Calculated properties

* CuAu-ordered GaAlAs2 (P-4m2), Br on As's site, an ordered alloy: r²SCAN with HSE06 band edges (remark: a charge may not be stable) transition level above valence band (+2/+1) 1.40 eV, transition level below conduction band (+2/+1) 0.44 eV, transition level above valence band (+1/0) 1.41 eV, transition level below conduction band (+1/0) 0.44 eV